DFT results

PBEsol predicts that a neutral N vacancy (site 2 of 2) in β-Nb2N in P-31m (27-atom cell) has a mean radial displacement of the defect's first coordination shell (positive outward) of 0.014 angstrom and a max. displacement of host atoms of 0.039 angstrom. PBEsol predicts that the $\mathrm{Pd_{Pt}}$ (q = 0) defect in L10 PtPd in P4/mmm (biaxially strained by -0.5% in the (001) plane, cell of 32 atoms) has a mean radial displacement of the defect's first coordination shell (positive outward) of 0.002 angstrom and a max. displacement of host atoms of 0.013 angstrom. PBEsol gives the $\mathrm{V_{O}}$ (q = 0) defect (next to 2 Co, 1 Cu and 1 Ti) in CuCoTiO$_{4}$ in Imma (28-atom host supercell) a mean radial displacement of the defect's first coordination shell (positive outward) of -0.020 angstrom and a max. displacement of host atoms of 0.252 angstrom. PBEsol predicts that the $\mathrm{V_{As}}$ (q = 0) defect in half-Heusler TiCoAs (24-atom host supercell) has a mean radial displacement of the defect's first coordination shell (positive outward) of 0.045 angstrom and a max. displacement of host atoms of 0.045 angstrom.